DFT results

| compound | symmetry | case | functional | remark | result |
|---|---|---|---|---|---|
| HfHgSe2 | R-3m, #166 | - | PET-OMAD-S (machine-learned potential) | without LO-TO splitting | highest zone-center phonon 222 cm⁻¹ |
| TiMo6 | R-3m, #166 | - | PET-OMat-S (machine-learned potential) | - | lowest optical phonon at the zone centre (negative if imaginary) 165.1 cm⁻¹ |
| MgB2C2 | I4/mcm, #140 | - | PET-OMAD-S (machine-learned potential) | - | lowest optical phonon at the zone centre (negative if imaginary) -148.2 cm⁻¹ |
| kesterite Cu2ZnGeS4 | - | +1% biaxial strain in the (100) plane | DFT (r2SCAN) | - | volume 18.7 Å³ per atom |
| InAl5P6 | P3m1, #156 | - | DFT (r2SCAN) | - | calculated smallest direct gap 2.159 eV |
| Au2P2Se3S | P1, #1 | - | r²SCAN+D3(BJ) | without LO-TO splitting | highest zone-center phonon 513 cm⁻¹ |
| Zr2As2S | I4/mmm, #139 | - | DFT (r2SCAN) | - | volume 32.6 Å³ per atom |
| Mg2ZrIn | P4/mmm, #123 | - | optB88-vdW | - | formation energy 0.00 eV per atom |
| VRuCoSi3 | R3m, #160 | at 12 GPa | DFT (PBEsol) | - | volume 13.1 Å³ per atom |
| HfZrPtS6 | P3m1, #156 | +0.75% biaxial strain in the (0001) plane | r²SCAN+D3(BJ) | - | lowest optical phonon at the zone centre (negative if imaginary) 22.95 cm⁻¹ |
| BeZnTe2 | R3m | - | DD-PBE0 | - | calculated band gap 2.50 eV |
| Lu4HfZrN6 | C2/m, #12 | - | HSE12 | - | density of states within about 0.4 eV of the Fermi level 0.136 states/eV per atom; energy of mixing from Lu2HfN3 and Lu2ZrN3 in the P-3m1 structure -0.610 meV/atom |
| GeSi3 | P-6m2, #187 | - | DFT (r2SCAN) | - | volume 20.7 Å³ per atom |
| La6MnZnN2 | I4/mmm, #139 | - | PBEsol+DMFT | - | largest lasting moment of a d shell in the paramagnet 3.687 μB; largest instantaneous moment of a d shell 3.790 μB |
| Ti2N2O | Cmc21 | - | DFT (r2SCAN) | - | static dielectric constant 11.3 |
| In2Ga2S3Se | Cm, #8 | +3% biaxial strain in the (100) plane, other dimensions held | rVV10 | - | lowest optical phonon at the zone centre (negative if imaginary) 50.16 cm⁻¹ |